We ran VASP (PBE) on ⅔ H + ⅓ Cl on Si(111) at +0.5% strain (remark: counted from the hydrogen-terminated face) and found that its induced surface stress Δσ_s is 0.00454 N/m.